First-principles data

The band of the bend of CH bonded to two C and Ru (mixed with the C-C stretch of CH bonded to two C and Ru; the 2nd highest in wavenumber of 3 such; 3 modes per cell) at the reacting site before the step O-H* + O-Ru(EtCp)* → (O)2Ru* + EtCpH (earlier: Ru(EtCp)(dmpd) binds at O-H and loses dmpd as Hdmpd; dmpd = 2,4-dimethylpentadienyl) on amorphous SiO<sub>2</sub> surface with 4.1 OH groups per nm² (1.5 nm² cell) was studied in r2SCAN+rVV10 (remark: such values missed their lab check in r2SCAN+rVV10; one small patch, and a learned potential made the glass), where its intensity-weighted ⟨ν̃_harm⟩ equals 1052 cm-1.